Crystal & System & Theory & Remark & Result \\
\hline
surface-hydroxylated m-HfO2(-111) (2.3 OH_t and 2.3 OH_br per nm²) & surface Hf atom (bonded to 6 O, and to N of the adsorbate; 1.5 Å below the adsorbate-free surface's top heavy atom) beside intact adsorbed NEt3, coverage 0.76 per nm² & PBEsol ΔSCF on r2SCAN+rVV10 geometries & its lab check passed, but had no case like this; less sure for a transition metal in a compound & ΔBE(Hf 4f7/2) vs. the substrate peak 0.21 eV \\
a-SiO2 (4.1 OH/nm²) & Hf atom (bonded to 4 Br, and to 2 O of the surface) of intact adsorbed HfBr4, coverage 0.69 per nm² & r2SCAN ΔSCF on r2SCAN+rVV10 geometries & not checked against measurements; one small patch, and a learned potential made the glass; the surface is metastable, as it has a lower form; less sure for a transition metal in a compound & Hf 4f7/2 binding energy shift relative to Hf bonded to 4 Br in gas-phase HfBr4 -0.98 eV; initial-state term of ΔE_B(Hf 4f7/2) relative to Hf attached to 4 Br in HfBr4 gas -0.31 eV; Hf 4f7/2 final-state shift (screening part only) vs. Hf bonded to 4 Br in HfBr4(g) -0.67 eV \\